Computed values

| compound | symmetry | system | theory | remark | result |
|---|---|---|---|---|---|
| zinc-blende SeZn | - | V_Zn–Cl_Se center | HSE06 hybrid DFT | the host may rearrange around Cl_Se–v_Zn(+1) | pairing energy ((Cl_Se–V_Zn)^• from Cl_Se^• + V_Zn^×, energy cost of separating the pair) 0.74 eV |
| zircon O4ScV | - | vanadium self-interstitial | r2SCAN with HSE06 band edges | further charges may be stable | number of unpaired electrons in the +5 charge state 0.00; number of unpaired electrons in the +4 charge state 1; number of unpaired electrons in the +3 charge state 2; number of unpaired electrons in the +2 charge state 3; number of unpaired electrons in the +1 charge state 2 |
| LiSCN | Pnma | (111) surface, ending in half a plane of N over C, from the bulk band edges | HSE06 hybrid DFT | - | electron affinity 1.91 eV |
| CdClF2Tl | P4mm, #99 | - | r2SCAN+rVV10 | - | heat of formation -1.94 eV/atom |
| As2Ge2Se5 | P-3m1, #164 | V_As center | HSE06 hybrid DFT | By its imaginary polar vibration the perfect crystal would distort at 0 K, and these numbers are for the undistorted form | transition level ε(0/1−) measured from the VBM 0.00 eV; transition level ε(0/1−) measured down from the CBM 0.74 eV; transition level ε(1−/2−) measured from the VBM 0.00 eV; transition level ε(1−/2−) measured down from the CBM 0.74 eV; transition level ε(2−/3−) measured from the VBM 0.00 eV; transition level ε(2−/3−) measured down from the CBM 0.74 eV |
| wurtzite-derived Mg2N3P | - | (100) facet, Mg termination above N | r2SCAN meta-GGA | - | onset of empty surface states below the bulk CB edge 1.59 eV; directionally averaged tensile surface stress 2.0 N/m |
| Cu2MgSSiTe3 | Cm, #8 | H_i center, growth conditions most conducive to defect formation | r2SCAN+rVV10 with HSE06 band edges | - | defect formation energy with E_F halfway between the VBM and CBM 1.23 eV |
| chalcopyrite BeN2Si | - | V_Be center, growth conditions most conducive to defect formation | r2SCAN with HSE06 band edges | - | formation energy (charge +4, Fermi level at VBM) 3.33 eV; formation energy (charge -1, Fermi level at VBM) 7.19 eV; formation energy (charge -2, Fermi level at VBM) 9.87 eV |
| 3R-CaGe2 | R-3m | (0001) surface, ending in Ca over Ge | r2SCAN meta-GGA | - | work function 3.58 eV |
| YAgTe2 | P-421m | (100) surface, ending in Te over YAg | r2SCAN+rVV10 | - | directionally averaged tensile surface stress 0.9 N/m |
| CaO5Se2 | Pbca, #61 | C_O center, Wyckoff position 8c at (0.21, 0.21, 0.01) | r2SCAN with HSE06 band edges | further charges may be stable | number of unpaired electrons in the +4 charge state 0.00; number of unpaired electrons in the +2 charge state 0.00; number of unpaired electrons in the +1 charge state 1; number of unpaired electrons in the 0 charge state 0.00; number of unpaired electrons in the -1 charge state 1; number of unpaired electrons in the -2 charge state 0.00 |
| Mg6Pd | Cmcm | (111) surface, ending in Mg over Mg and Mg | r2SCAN meta-GGA | - | directionally averaged tensile surface stress 0.5 N/m |
| ordered Hg0.25Cd0.75S | P-43m, #215 | S_Cd center | r2SCAN+rVV10 with HSE06 band edges | further charges may be stable | zero-phonon line for electron capture in charge state +1 0.88 eV; E_rel (e⁻ capture at q = +1) 0.45 eV; mean phonon energy E_ph for capture of an electron by the +1 charge state 22 meV; classical CC-diagram barrier to nonradiative electron trapping by a defect of charge +1 0.11 eV; emission peak energy for radiative electron capture in charge state +1 0.44 eV; luminescence band width at 300 K for capture of an electron by the defect with charge +1 0.37 eV |
| CoMn3 | I4/mmm, #139 | (101) facet, a half layer of Mn termination above Mn, Mn and Co | r2SCAN meta-GGA | - | sphere-integrated magnetic moment of the topmost manganese atoms 3.88 μB |
| zinc-blende Si0.5Ge0.5 | F-43m, #216 | P_Ge–B_Si center, chemically ordered alloy | HSE06 hybrid DFT | B_Si–P_Ge(0) can rearrange into a lower defect; B_Si(-1) can rearrange into a lower defect | pairing energy (p-type limit, E_F = E_v, energy cost of separating the pair) 0.32 eV; pairing energy (E_F = E_v + E_g/2, energy cost of separating the pair) 0.32 eV; pairing energy (n-type limit, E_F = E_c, energy cost of separating the pair) 0.32 eV; pairing energy (neutral defects, energy cost of separating the pair) 1.41 eV |
| Nb2S3 | P2_1/m, #11 | - | r2SCAN meta-GGA | - | average volume per atom 18.2 Å3/atom |